Relaxed structures from a DFT study of Zn on Hf's site near the interface of amorphous HfO2 on amorphous InGaZn4O7

They can include metastable forms and reference structures, such as a clean host or a free molecule. Learned potentials proposed many of the starting structures, and made any amorphous part.

A periodic cell (Ga11Hf39In11O157Zn45, charge -2), relaxed in r2SCAN:
263
Lattice="11 0 0 0 11 0 0 0 26.5684" pbc="T T T"
O 4.391 8.64 0.234
O 10.972 7.158 0.577
In 1.697 2.508 0.75
O 2.951 6.509 0.656
O 9.724 9.562 0.864
O 6.856 8.904 0.96
Zn 0.183 10.839 1.038
Zn 7.401 7.064 1.126
Zn 5.888 1.739 1.228
O 6.194 5.545 1.34
O 1.377 4.451 1.408
Zn 2.853 8.41 1.465
In 7.918 10.548 1.54
O 1.832 9.987 1.629
Zn 4.447 6.072 1.948
O 5.273 0.073 2.032
O 10.992 1.625 1.982
Zn 10.173 8.014 2.171
Zn 3.356 0.012 2.256
O 7.925 1.449 2.282
O 2.711 1.869 2.439
Zn 5.593 9.081 2.438
O 5.5 3.156 2.53
O 8.971 4.12 2.643
Zn 6.993 4.292 2.65
Ga 9.414 2.359 2.715
O 8.498 7.207 2.789
O 4.244 7.819 2.916
Zn 1.527 5.115 3.175
O 3.504 5.402 3.593
O 7.123 9.911 3.603
Zn 1.071 1.804 3.682
In 3.83 3.207 3.684
O 0.178 6.42 3.691
O 10.293 9.121 3.924
Zn 5.752 0.278 4.102
In 9.107 5.664 4.104
O 3.883 10.686 4.199
O 1.787 3.491 4.427
Zn 8.22 8.62 4.419
O 10.014 1.868 4.483
O 7.143 4.853 4.597
Ga 3.647 7.028 4.599
O 2.2 8.303 4.612
Zn 10.132 10.919 4.684
Ga 0.419 7.89 4.775
O 5.077 2.08 5.012
O 1.211 0.256 5.111
Ga 2.672 9.982 5.253
Zn 6.425 3.339 5.45
O 8.303 7.162 5.677
O 5.064 7.346 5.733
Zn 1.081 4.65 5.88
O 10.077 4.924 5.875
Zn 9.592 3.026 6.069
Zn 6.561 6.115 6.057
O 8.949 10.409 6.13
O 2.397 6.053 6.277
O 6.022 10.816 6.337
Ga 1.188 1.319 6.642
O 0.111 7.911 6.592
Zn 4.673 1.225 6.679
O 7.8 2.399 6.731
Zn 5.413 8.985 6.678
Ga 7.678 0.474 6.906
O 0.485 2.966 6.929
O 5.401 4.512 6.87
O 3.262 9.406 6.948
In 9.497 6.54 7.322
O 2.869 1.081 7.386
Zn 10.208 9.545 7.37
Zn 3.746 5.282 7.461
Zn 2.021 7.647 7.552
O 0.164 0.251 7.752
O 7.683 5.487 7.993
O 6.366 8.327 8.326
O 5.246 1.99 8.446
In 6.616 3.616 8.389
Ga 2.656 10.431 8.488
O 7.705 0.25 8.735
Zn 0.679 3.875 8.705
O 10.728 5.563 8.741
O 3.523 6.873 8.843
O 9.413 8.377 8.766
O 2.641 4.127 8.877
O 1.481 9.043 8.902
Zn 3.359 2.334 9.168
Zn 4.651 8.352 9.412
Ga 0.263 0.923 9.467
Zn 5.764 0.528 9.581
In 6.749 6.448 9.58
O 4.212 10.242 9.597
O 2.068 0.772 9.843
O 10.705 2.6 9.816
In 7.708 9.333 9.793
O 5.374 4.879 10.03
In 10.94 8.939 10.328
Zn 8.283 1.325 10.432
O 7.384 3.092 10.392
In 3.324 5.493 10.442
O 10.111 10.895 10.415
Ga 10.288 5.905 10.465
O 6.065 7.988 10.838
O 8.436 6.116 10.874
O 4.089 2.104 11.025
O 0.513 7.107 11.119
O 6.902 10.984 11.09
Zn 5.591 3.343 11.359
O 8.94 8.877 11.506
In 3.351 10.984 11.526
Zn 8.414 4.254 11.618
O 10.413 4.54 11.721
Zn 10.759 2.62 11.78
O 1.6 9.796 11.93
O 2.29 4.6 12.06
O 3.724 6.896 12.083
Zn 2.075 7.953 12.17
O 9.076 1.593 12.318
Zn 9.415 10.624 12.28
Zn 2.74 2.667 12.372
Zn 8.316 7.382 12.539
Ga 5.183 7.952 12.557
O 4.735 9.743 12.583
O 1.022 1.81 12.957
Zn 6.397 10.795 12.953
Zn 0.553 5.466 13.059
O 5.135 4.022 13.157
O 3.723 0.941 13.45
O 6.564 7.04 13.406
O 8.164 4.101 13.537
Zn 3.461 5.116 13.623
Zn 1.062 10.856 13.69
O 6.536 1.632 13.79
O 1.412 7.116 13.78
Ga 8.273 2.275 13.901
O 9.569 6.654 13.859
O 10.225 9.959 13.902
Zn 6.472 5.101 13.957
O 7.199 9.603 14.284
O 2.934 3.205 14.363
Zn 10.758 8.104 14.359
O 10.927 4.256 14.604
Zn 4.087 10.27 14.597
Hf 4.794 2.26 14.68
O 4.54 8.216 14.715
O 2.197 9.719 14.871
Hf 1.125 2.681 14.981
O 9.354 1.534 15.199
Hf 9.265 5.235 15.309
O 3.102 5.756 15.449
Hf 2.606 7.721 15.422
Hf 8.777 10.306 15.412
Hf 6.53 7.863 15.534
O 1.002 0.841 15.596
O 7.254 5.896 15.588
O 4.754 0.701 16.011
O 5.067 3.775 16.045
O 8.489 8.341 16.12
O 8.17 3.731 16.188
O 0.67 7.931 16.164
O 7.527 0.478 16.504
O 10.278 9.976 16.684
O 1.83 3.315 16.788
Hf 1.336 10.266 16.885
O 5.387 6.605 17.004
O 5.9 9.13 17.017
O 9.796 6.012 17.054
Hf 8.716 2.064 17.246
Hf 3.356 4.67 17.167
O 2.942 8.8 17.166
Hf 6.598 4.735 17.362
Hf 10.158 7.982 17.521
Hf 5.841 0.108 17.66
O 10.232 3.517 18.046
O 1.943 0.704 18.09
Hf 4.493 7.95 18.196
O 10.166 1.029 18.287
O 7.241 2.92 18.327
O 2.979 6.287 18.355
Hf 0.891 2.314 18.506
O 4.884 4.328 18.501
O 7.693 5.835 18.694
O 0.461 9.292 18.678
O 8.782 8.696 18.922
O 7.524 0.377 18.953
O 4.719 9.925 18.963
O 5.09 1.54 19.174
O 2.293 3.863 19.174
Hf 9.569 5.135 19.163
O 0.168 6.687 19.187
Hf 9.337 10.638 19.6
O 5.618 7.454 19.851
Hf 4.17 3.3 20.102
Hf 1.777 5.68 20.142
Hf 7.201 2.052 20.318
Hf 7.656 7.745 20.316
O 8.648 3.673 20.375
Hf 4.369 0.049 20.549
O 0.581 2.039 20.489
Hf 1.128 8.907 20.492
O 2.404 10.421 20.622
O 2.691 7.564 20.71
O 10.912 4.697 20.777
O 8.966 1.173 20.853
O 8.936 6.426 20.942
O 3.329 1.754 21.136
O 5.889 3.478 21.098
O 10.853 10.415 21.06
O 3.452 4.903 21.284
O 8.348 9.567 21.279
O 6.192 0.545 21.355
Hf 9.984 2.801 21.591
Hf 4.688 7.442 21.726
Hf 1.571 0.857 21.881
O 4.718 9.506 21.863
O 10.955 7.961 22.037
O 6.717 8.034 22.159
O 1.366 5.886 22.376
Hf 10.144 5.954 22.516
O 7.847 2.613 22.665
O 5.729 5.94 22.655
Hf 6.584 10.097 22.733
O 1.546 3.046 22.826
Hf 9.927 9.916 22.902
O 10.803 1.129 23.015
Hf 6.473 4.105 22.992
O 1.503 9.708 22.974
O 10.233 3.984 23.247
Hf 2.773 4.482 23.23
O 3.589 7.466 23.403
O 8.238 5.537 23.462
Hf 1.551 7.684 23.473
O 4.551 3.522 23.603
O 8.284 10.914 23.601
O 2.587 0.874 23.674
O 8.867 8.294 23.788
O 5.745 0.829 23.972
Hf 7.079 7.162 24.136
O 6.056 8.948 24.45
Hf 0.36 2.529 24.546
O 10.949 6.767 24.501
Hf 7.665 1.52 24.67
Hf 4.152 1.761 24.816
O 2.429 5.765 24.816
O 10.761 9.752 24.796
Zn 9.026 4.231 24.942
O 7.095 3.603 24.986
Hf 1.897 10.474 24.976
O 9.446 2.143 25.203
O 2.303 3.026 25.339
O 5.591 6.182 25.287
O 2.118 8.466 25.299
Hf 3.92 7.272 25.504
O 10.883 4.211 25.744
Hf 9.858 8.15 25.668
O 3.624 0.102 25.864
O 8.218 7.005 25.909
O 0.85 0.941 26.008
Zn 5.638 10.001 26.134
Zn 5.809 4.448 26.275
O 7.02 0.528 26.356
O 4.915 2.728 26.392
Hf 1.087 5.682 26.393

A periodic cell (Ga11Hf39In11O157Zn45), relaxed in r2SCAN:
263
Lattice="11 0 0 0 11 0 0 0 26.5684" pbc="T T T"
O 0.025 7.194 0.61
O 3.067 6.762 0.663
In 1.628 2.508 0.78
O 9.608 9.53 0.87
O 6.459 8.855 1.034
Zn 0.068 10.843 1.012
Zn 7.306 7.112 1.123
Zn 5.944 1.815 1.345
O 6.151 5.54 1.336
O 1.508 4.516 1.392
O 1.766 9.968 1.587
In 7.779 10.438 1.555
O 5.181 0.056 1.839
Zn 2.578 8.314 1.76
O 10.915 1.637 1.97
Zn 4.442 6.07 2.007
Zn 3.285 0.045 2.204
Zn 10.121 7.978 2.194
O 7.841 1.38 2.324
O 2.641 1.866 2.477
O 5.467 3.184 2.627
Ga 9.32 2.334 2.729
O 8.919 4.108 2.668
Zn 6.95 4.346 2.685
Zn 5.456 9.134 2.734
O 8.417 7.244 2.782
O 4.123 7.81 2.932
Zn 1.461 5.138 3.187
O 3.458 5.404 3.603
O 7.04 9.937 3.641
Zn 0.985 1.838 3.691
In 3.757 3.222 3.714
O 0.123 6.472 3.654
O 10.245 9.148 3.925
In 9.044 5.699 4.113
O 3.95 10.544 4.085
Zn 5.752 0.321 4.276
O 1.714 3.529 4.412
O 9.98 1.866 4.488
Zn 8.207 8.705 4.515
O 7.099 4.876 4.622
O 2.144 8.332 4.572
Ga 3.553 6.979 4.695
Zn 10.131 10.932 4.71
Ga 0.367 7.919 4.785
O 5 2.071 5.044
O 1.244 0.283 5.093
Ga 2.69 9.999 5.214
Zn 6.365 3.353 5.454
O 8.282 7.184 5.682
O 5.049 7.376 5.698
Zn 1.046 4.677 5.892
O 10.052 4.951 5.861
Zn 9.564 3.053 6.074
Zn 6.527 6.135 6.088
O 8.899 10.373 6.108
O 2.408 6.086 6.237
O 5.999 10.84 6.347
Ga 1.172 1.338 6.639
O 0.094 7.915 6.597
O 7.769 2.406 6.711
Zn 5.373 8.989 6.71
Zn 4.665 1.268 6.758
Ga 7.673 0.485 6.917
O 0.47 2.992 6.915
O 5.356 4.508 6.87
O 3.258 9.435 6.916
In 9.466 6.557 7.336
O 2.844 1.097 7.393
Zn 10.197 9.559 7.387
Zn 3.716 5.285 7.495
Zn 1.992 7.675 7.567
O 0.088 0.301 7.715
O 7.638 5.51 7.976
O 6.342 8.336 8.329
In 6.589 3.638 8.4
O 5.225 2.012 8.488
Ga 2.653 10.452 8.483
O 7.689 0.263 8.736
Zn 0.646 3.878 8.71
O 10.705 5.57 8.734
O 3.479 6.896 8.837
O 9.393 8.383 8.762
O 2.612 4.146 8.876
O 1.434 9.096 8.86
Zn 3.321 2.355 9.201
Zn 4.637 8.356 9.429
Ga 0.236 0.928 9.45
Zn 5.747 0.545 9.617
In 6.74 6.456 9.598
O 4.194 10.249 9.595
O 2.042 0.785 9.836
O 10.679 2.603 9.815
In 7.699 9.344 9.798
O 5.346 4.894 10.02
In 10.931 8.946 10.335
Zn 8.275 1.345 10.428
O 7.37 3.111 10.394
In 3.295 5.512 10.449
O 10.093 10.893 10.398
Ga 10.287 5.912 10.466
O 6.056 8 10.842
O 8.434 6.12 10.873
O 4.077 2.104 11.034
O 0.534 7.11 11.089
O 6.903 10.989 11.094
Zn 5.578 3.358 11.357
O 8.937 8.877 11.506
In 3.333 10.989 11.531
Zn 8.416 4.26 11.624
O 10.416 4.548 11.721
Zn 10.765 2.625 11.778
O 1.585 9.8 11.926
O 2.288 4.601 12.071
O 3.716 6.904 12.08
Zn 2.068 7.961 12.173
O 9.078 1.601 12.306
Zn 9.41 10.632 12.27
Zn 2.74 2.671 12.389
Zn 8.309 7.385 12.54
Ga 5.174 7.956 12.565
O 4.723 9.748 12.583
O 1.02 1.817 12.967
Zn 6.389 10.791 12.952
Zn 0.564 5.457 13.061
O 5.138 4.02 13.159
O 6.556 7.036 13.406
O 3.717 0.946 13.455
O 8.174 4.105 13.547
Zn 3.472 5.118 13.622
Zn 1.053 10.864 13.693
O 6.539 1.626 13.788
O 1.403 7.118 13.779
Ga 8.273 2.276 13.884
O 9.562 6.662 13.862
O 10.217 9.968 13.896
Zn 6.478 5.097 13.96
Zn 10.753 8.114 14.342
O 7.185 9.595 14.286
O 2.943 3.212 14.38
O 10.937 4.263 14.616
Zn 4.086 10.271 14.597
Hf 4.801 2.25 14.678
O 4.533 8.213 14.715
O 2.195 9.727 14.877
Hf 1.131 2.685 14.986
O 9.344 1.536 15.191
Hf 9.276 5.244 15.31
O 3.108 5.761 15.448
Hf 2.598 7.723 15.414
Hf 8.764 10.312 15.397
Hf 6.525 7.856 15.524
O 0.99 0.846 15.606
O 7.261 5.897 15.593
O 4.759 0.694 16.014
O 5.09 3.775 16.044
O 8.483 8.342 16.122
O 8.189 3.748 16.208
O 0.661 7.953 16.161
O 7.526 0.48 16.509
O 10.256 9.991 16.682
O 1.845 3.302 16.801
Hf 1.323 10.265 16.873
O 5.392 6.585 17.013
O 5.89 9.113 17.013
Hf 3.38 4.644 17.136
O 9.809 6.014 17.074
Hf 8.732 2.064 17.224
O 2.929 8.776 17.179
Hf 6.609 4.736 17.363
Hf 10.134 7.997 17.494
Hf 5.846 0.085 17.654
O 1.946 0.683 18.098
O 10.256 3.515 18.052
Hf 4.488 7.934 18.191
O 10.168 1.034 18.295
O 7.25 2.899 18.32
O 2.985 6.248 18.352
Hf 0.906 2.297 18.517
O 4.897 4.303 18.5
O 7.708 5.842 18.727
O 0.411 9.318 18.677
O 8.778 8.673 18.935
O 7.53 0.336 18.959
O 4.736 9.888 18.979
O 5.091 1.501 19.176
O 2.309 3.826 19.193
Hf 9.598 5.124 19.16
O 0.21 6.711 19.231
Hf 9.363 10.618 19.578
O 5.627 7.409 19.851
Hf 4.179 3.25 20.075
Hf 1.83 5.679 20.094
Hf 7.223 2.028 20.277
Hf 7.67 7.679 20.289
O 8.663 3.649 20.367
O 0.596 2.003 20.513
Hf 1.115 8.86 20.456
O 2.411 10.37 20.627
Hf 4.37 10.998 20.559
O 2.722 7.557 20.682
O 10.936 4.673 20.778
O 8.974 1.136 20.852
O 8.969 6.396 20.952
O 3.348 1.708 21.144
O 5.89 3.411 21.098
O 10.865 10.379 21.065
O 6.206 0.519 21.345
O 3.498 4.905 21.264
O 8.357 9.552 21.299
Hf 9.98 2.759 21.588
Hf 4.729 7.399 21.707
Hf 1.601 0.818 21.888
O 4.749 9.457 21.906
O 10.953 7.953 22.064
O 6.747 8 22.163
O 1.378 5.897 22.391
Hf 10.222 5.891 22.465
Hf 6.675 10.098 22.643
O 7.894 2.585 22.67
O 5.82 5.893 22.661
O 1.634 3.034 22.859
Hf 9.964 9.905 22.905
O 10.843 1.093 23.037
Hf 6.481 4.021 22.973
O 1.509 9.71 22.989
O 10.302 3.933 23.248
Hf 2.814 4.513 23.181
O 3.553 7.247 23.343
O 8.336 5.48 23.472
Hf 1.538 7.713 23.478
O 4.56 3.524 23.634
O 8.315 10.9 23.611
O 2.621 0.837 23.712
O 8.856 8.293 23.825
O 5.746 0.851 24.011
Hf 7.191 7.031 24.082
Hf 0.391 2.509 24.541
O 0.006 6.766 24.548
O 6.232 8.938 24.477
Hf 7.669 1.48 24.703
O 10.815 9.69 24.817
Hf 4.149 1.802 24.854
Zn 9.054 4.168 24.937
O 2.5 5.676 24.903
O 7.11 3.59 24.978
Hf 1.903 10.479 25.01
O 4.92 9.009 25.101
O 9.463 2.141 25.198
O 5.641 6.209 25.287
O 2.265 8.485 25.287
O 2.3 2.965 25.406
Hf 3.918 7.169 25.403
Hf 9.851 8.134 25.698
O 10.895 4.21 25.78
O 3.557 0.183 26.019
O 0.803 0.91 26.025
O 8.213 6.998 25.951
Zn 5.858 4.436 26.276
O 7.072 0.498 26.384
O 4.985 2.712 26.43
Hf 1.073 5.678 26.38
Zn 5.38 10.354 26.492

A periodic cell (Ga11Hf39In11O157Zn45, charge +1, net moment 1 μB), relaxed in r2SCAN:
263
Lattice="11 0 0 0 11 0 0 0 26.5684" pbc="T T T"
O 0.018 7.192 0.617
O 3.053 6.757 0.671
In 1.615 2.53 0.769
O 9.59 9.534 0.885
Zn 0.05 10.853 1.009
Zn 7.275 7.11 1.119
O 6.369 8.872 1.057
Zn 5.949 1.823 1.333
O 6.127 5.535 1.329
O 1.506 4.525 1.395
O 1.755 9.961 1.575
In 7.777 10.44 1.563
O 5.143 0.065 1.794
Zn 2.557 8.303 1.782
O 10.894 1.65 1.961
Zn 4.42 6.054 2.016
Zn 3.248 0.049 2.203
Zn 10.1 7.981 2.201
O 7.816 1.397 2.303
O 2.63 1.869 2.47
O 5.445 3.185 2.609
Ga 9.3 2.347 2.725
O 8.893 4.121 2.67
Zn 6.927 4.35 2.688
O 8.375 7.266 2.751
Zn 5.428 9.125 2.842
O 4.105 7.793 2.934
Zn 1.435 5.15 3.188
O 3.442 5.399 3.61
O 0.097 6.496 3.637
O 7.025 9.961 3.636
Zn 0.962 1.86 3.677
In 3.738 3.226 3.717
O 10.229 9.164 3.927
In 9.009 5.731 4.107
O 3.982 10.518 4.05
Zn 5.767 0.342 4.336
O 1.694 3.539 4.404
O 9.965 1.874 4.48
O 7.066 4.895 4.611
O 2.136 8.347 4.557
Zn 8.214 8.793 4.604
Ga 3.534 6.973 4.711
Zn 10.15 10.949 4.718
Ga 0.358 7.934 4.78
O 4.991 2.083 5.043
O 1.262 0.302 5.077
Ga 2.698 10.01 5.197
Zn 6.358 3.371 5.473
O 8.268 7.202 5.672
O 5.045 7.399 5.682
O 10.034 4.971 5.843
Zn 1.03 4.695 5.888
Zn 9.557 3.072 6.07
Zn 6.51 6.152 6.097
O 8.883 10.365 6.091
O 2.402 6.099 6.229
O 5.998 10.856 6.352
Ga 1.172 1.362 6.627
O 0.086 7.922 6.589
O 7.765 2.417 6.699
Zn 5.354 8.998 6.73
Zn 4.665 1.295 6.772
Ga 7.678 0.5 6.921
O 0.465 3.015 6.904
O 5.341 4.519 6.87
O 3.266 9.46 6.898
In 9.453 6.572 7.334
O 2.839 1.114 7.382
Zn 10.214 9.572 7.395
Zn 3.703 5.295 7.506
Zn 1.978 7.684 7.573
O 0.055 0.34 7.684
O 7.62 5.531 7.965
O 6.335 8.35 8.329
In 6.574 3.663 8.414
O 5.221 2.029 8.494
Ga 2.655 10.471 8.474
O 7.691 0.28 8.733
Zn 0.638 3.891 8.708
O 10.697 5.583 8.723
O 3.464 6.915 8.833
O 9.388 8.396 8.752
O 1.406 9.133 8.821
O 2.604 4.163 8.877
Zn 3.31 2.372 9.209
Ga 0.227 0.942 9.431
Zn 4.633 8.365 9.441
Zn 5.741 0.563 9.627
In 6.742 6.472 9.605
O 4.188 10.261 9.589
O 2.034 0.8 9.821
O 10.672 2.616 9.809
In 7.7 9.36 9.796
O 5.34 4.911 10.014
In 10.932 8.959 10.333
Zn 8.274 1.366 10.42
O 7.366 3.132 10.396
O 10.09 10.902 10.378
In 3.286 5.529 10.453
Ga 10.293 5.926 10.461
O 6.059 8.018 10.844
O 8.44 6.132 10.869
O 4.078 2.113 11.031
O 6.905 0.003 11.089
O 0.552 7.121 11.063
Zn 5.575 3.374 11.362
In 3.328 0.002 11.529
O 8.943 8.886 11.5
Zn 8.424 4.275 11.626
O 10.425 4.563 11.717
Zn 10.775 2.638 11.772
O 1.582 9.813 11.916
O 2.296 4.611 12.081
O 3.717 6.924 12.068
Zn 2.071 7.975 12.167
O 9.083 1.616 12.291
Zn 9.415 10.648 12.253
Zn 2.747 2.68 12.397
Zn 8.313 7.396 12.539
Ga 5.174 7.968 12.568
O 4.719 9.76 12.581
Zn 6.386 10.801 12.944
O 1.023 1.834 12.973
Zn 0.571 5.46 13.063
O 5.144 4.032 13.164
O 6.558 7.039 13.401
O 3.718 0.963 13.451
O 8.187 4.119 13.551
Zn 3.479 5.124 13.635
Zn 1.053 10.883 13.693
O 6.545 1.635 13.78
O 1.403 7.127 13.77
Ga 8.278 2.288 13.868
O 9.564 6.675 13.866
O 10.219 9.985 13.88
Zn 6.491 5.103 13.961
Zn 10.757 8.132 14.323
O 7.179 9.597 14.274
O 2.955 3.224 14.391
O 10.946 4.28 14.628
Zn 4.088 10.281 14.59
Hf 4.809 2.255 14.678
O 4.532 8.213 14.705
O 2.198 9.743 14.876
Hf 1.143 2.702 14.993
O 9.341 1.543 15.177
Hf 9.291 5.265 15.325
Hf 2.594 7.732 15.404
Hf 8.757 10.333 15.371
O 3.108 5.771 15.462
Hf 6.524 7.857 15.511
O 0.99 0.864 15.613
O 7.273 5.905 15.598
O 4.764 0.692 16.006
O 5.104 3.779 16.049
O 0.656 7.97 16.149
O 8.482 8.355 16.111
O 8.211 3.767 16.22
O 7.527 0.491 16.501
O 10.248 10.014 16.651
O 1.857 3.311 16.814
Hf 1.32 10.274 16.864
O 5.396 6.57 17.014
O 5.89 9.107 17.001
Hf 3.396 4.648 17.144
O 9.83 6.031 17.104
Hf 8.745 2.066 17.208
O 2.921 8.759 17.182
Hf 6.617 4.733 17.365
Hf 10.108 8.031 17.459
Hf 5.85 0.077 17.644
O 1.955 0.678 18.102
O 10.27 3.524 18.066
Hf 4.492 7.923 18.183
O 10.17 1.039 18.291
O 7.256 2.882 18.311
O 3.006 6.237 18.387
Hf 0.917 2.292 18.521
O 4.91 4.288 18.511
O 7.717 5.834 18.747
O 0.368 9.351 18.655
O 8.774 8.655 18.936
O 7.535 0.307 18.952
O 4.736 9.871 18.964
O 5.091 1.482 19.168
O 2.321 3.805 19.214
Hf 9.609 5.121 19.176
O 0.273 6.767 19.32
Hf 9.379 10.606 19.564
O 5.633 7.402 19.855
Hf 4.189 3.217 20.074
Hf 1.859 5.655 20.122
Hf 7.23 2.004 20.25
Hf 7.677 7.657 20.287
O 8.668 3.633 20.369
Hf 1.082 8.784 20.409
O 0.597 1.968 20.516
Hf 4.357 10.961 20.546
O 2.404 10.305 20.632
O 2.725 7.532 20.741
O 8.977 1.114 20.848
O 10.945 4.657 20.785
O 8.977 6.38 20.973
O 3.343 1.669 21.139
O 5.902 3.37 21.103
O 10.87 10.327 21.06
O 6.202 0.504 21.321
O 3.521 4.874 21.291
O 8.362 9.534 21.298
Hf 9.984 2.733 21.586
Hf 4.741 7.372 21.708
Hf 1.602 0.768 21.876
O 4.762 9.435 21.9
O 10.975 7.919 22.07
O 6.755 7.987 22.183
O 1.399 5.855 22.42
Hf 10.24 5.868 22.473
Hf 6.691 10.1 22.607
O 7.922 2.555 22.694
O 5.86 5.861 22.657
O 1.645 2.992 22.851
Hf 9.981 9.873 22.905
O 10.849 1.058 23.037
Hf 6.498 3.98 22.97
O 1.477 9.697 23.025
Hf 2.822 4.464 23.197
O 10.321 3.901 23.253
O 3.594 7.243 23.37
O 8.37 5.451 23.507
Hf 1.573 7.688 23.459
O 4.581 3.49 23.639
O 8.323 10.859 23.623
O 2.631 0.796 23.725
O 8.894 8.247 23.813
O 5.762 0.835 23.993
Hf 7.216 6.999 24.059
Hf 0.405 2.478 24.528
O 6.227 8.927 24.459
O 0.044 6.763 24.564
Hf 7.682 1.441 24.712
Hf 4.165 1.774 24.836
Zn 9.07 4.116 24.942
O 2.532 5.649 24.922
O 10.803 9.703 24.856
O 7.12 3.558 24.989
Hf 1.885 10.447 25.013
O 4.973 9.024 25.099
O 9.477 2.1 25.211
O 5.657 6.205 25.285
O 2.296 8.47 25.281
O 2.322 2.942 25.384
Hf 3.921 7.129 25.42
Hf 9.86 8.127 25.701
O 10.92 4.183 25.783
O 3.6 0.124 26.024
O 0.834 0.906 26.043
O 8.183 7.054 25.967
Zn 5.861 4.417 26.262
O 7.039 0.443 26.383
O 4.985 2.688 26.422
Hf 1.07 5.681 26.375
Zn 5.319 10.287 26.555
